When Au2GeSe3 (Cc) is calculated with DFT-HSE06, the computed smallest direct gap is 1.329 eV.
We ran DFT-HSE06 on Mo3Se2Te4 (P-6m2) and found that its computed smallest direct gap is 0.642 eV.